Computed values

r2SCAN meta-GGA run on Al2NbTi3N2 (space group #156), Sn at the Ti position (SnTi) (site 1 of 3), site fraction 1/12 finished: lattice parameter a = 2.989 angstrom, unit cell dimension c = 14.03 angstrom, avg. dopant–NN distance (3 neighbors) = 2.580 angstrom, volumetric strain based on volume per atom = 1.884 %
TM run on 6R-TaS2 (space group R3m), Cd substituting for Ta (site 2 of 2), 1 in 8 finished: density of states within about 0.4 eV of the Fermi energy = 0.451 states/eV per atom
rev-vdW-DF2 run on W3V3N4 (space group #99), (110) surface plane, 8.2 Å thick layer finished: vacuum work function = 3.89 eV
TASK run on MgH2OCl2 (space group #62), (100) surface plane, 4.4 Å thick layer finished: conduction band minimum below the vacuum level = 0.50 eV
AM05 run on InRuSc2 (space group #123), (110) surface plane, 4.6 Å thick layer (remark: doubtful: it includes the strain energy of another functional's geometry) finished: E_surf = 1.54 J m⁻²
rev-vdW-DF2 run on Bi2AlGa (space group #160), (11-20) surface plane, 11.2 Å thick layer finished: conduction band minimum below the vacuum level = 4.28 eV
r²SCAN+D3(BJ)-ATM run on YPdAl (space group Pnma), (001) surface, 7.7 Å film finished: density of states within about 0.2 eV of the Fermi energy = 0.739 states/eV per atom
r2SCAN meta-GGA run on Zr2Hf3C2N3 (space group #107), neutral C vacancy defect (VC) (next to 5 Hf and 1 Zr), vs. pure elements, 50 atoms/cell finished: ΔEf = 1.98 eV
TM run on SnHgSr (space group #36), La at the Sr position (LaSr), site fraction 1/8 finished: density of states within about 0.4 eV of the Fermi energy = 0.308 states/eV per atom
HSE06 hybrid DFT run on Nb2Ti2C3 (space group #2), neutral antisite Ti on the Nb sublattice (TiNb), 28-atom simulation cell finished: density of states within about 0.4 eV of the Fermi energy = 0.305 states/eV per atom
PET-OMat-S (machine-learned potential) run on RbBeI3 (space group C2/m), Se substituting for I (3-fold site), 1 in 18 finished: substitution energy = 1.05 eV
PET-MAD-S 1.6 (machine-learned potential) run on Rh5In6 (space group Immm), (001) surface, 13.6 Å film finished: E_surf = 1.19 J m⁻²
PBEsol+SOC run on TbHO2 (space group #11), (010) surface plane, 7.3 Å thick layer finished: E_surf = 0.97 J m⁻²
HISS run on PdSrSb (space group #194), (11-20) surface plane, 6.7 Å thick layer finished: calculated energy band gap = 0.00 eV
optB88-vdW run on Cu3Sn, (001) film, about 10 Å thick, with Ti for the outermost Sn finished: vacuum work function = 3.65 eV
DFT-LDA run on HgSr2O2Br2 (space group #12), In at the Hg position (InHg), site fraction 1/4 (remark: doubtful: it includes the strain energy of another functional's geometry) finished: substitution energy = 0.42 eV
r²SCAN+SOC run on TaGeSb (space group P4/nmm), (100) surface, 9.3 Å film finished: vacuum work function = 4.46 eV
r²SCAN+SOC run on Au3Sn2Sb2 (space group C2/m), Ag substituting for Au (7-fold site), 1 in 12 (remark: doubtful: it includes the strain energy of another functional's geometry) finished: substitution energy = 0.51 eV
DFT (PBEsol) run on Al3Ga2P3Sb2 (space group #44), neutral Sb vacancy defect (VSb), vs. pure elements, 30 atoms/cell (remark: doubtful: it relaxed to a cell whose proportions differ from the given one's by over 8%) finished: ΔEf = 2.65 eV
DFT-LDA run on AgNiCa2C (space group #123), neutral Ag vacancy defect (VAg), vs. pure elements, 30 atoms/cell (remark: doubtful: it includes the strain energy of another functional's geometry) finished: ΔEf = 0.54 eV
N12-SX run on Li2KF3 (space group #139), (100) surface plane, 3.8 Å thick layer finished: calculated minimum direct energy gap = 7.532 eV
SevenNet-0 (machine-learned potential) run on Al4PAs3 (space group #31), Ti at the Al position (TiAl) (site 3 of 4), site fraction 1/16 finished: substitution energy = -0.01 eV
HSE06 hybrid DFT run on Al5Rh4Ti (space group #123), (110) surface plane, 8.3 Å thick layer finished: density of states within about 0.2 eV of the Fermi energy = 0.337 states/eV per atom
DFT (PBEsol) run on ZrTiGe (space group I4/mmm), Hf substituting for Ti, 1 in 10 finished: density of states within about 0.4 eV of the Fermi energy = 0.893 states/eV per atom
r²SCAN+SOC run on InTi (space group #51), (100) surface plane, 9.7 Å thick layer finished: vacuum work function = 4.25 eV
SOGGA run on BaAl2Si2 (space group I4/mmm), (101) surface, 8.0 Å film finished: vacuum work function = 4.16 eV
optB88-vdW run on MoTiHf2N2 (space group #38), (010) surface plane, 3.7 Å thick layer finished: vacuum work function = 3.96 eV
LDA (VWN) run on Hf2Ge (space group #140), Be at the Ge position (BeGe), dopant: Be, 25% finished: density of states within about 0.4 eV of the Fermi energy = 0.778 states/eV per atom
SevenNet-l3i5 (machine-learned potential) run on Ga3Al2PSb4 (space group R3m), (11-20) surface, 4.2 Å film finished: E_surf = 0.39 J m⁻²
DFT (PBEsol) run on Ba2CoTaO6 (space group Fm-3m), Sn substituting for Ta, 1 in 4 finished: substitution energy = 6.17 eV
rev-vdW-DF2 run on ThSi2-type yttrium disilicide (space group #141) finished: density of states within about 0.4 eV of the Fermi energy = 0.457 states/eV per atom
PBEsol+DMFT run on TiCoNi2Si2 (space group P21/m) finished: largest long-lived d-shell local moment in the paramagnetic state = 0.186 μB, max. instantaneous d moment = 1.621 μB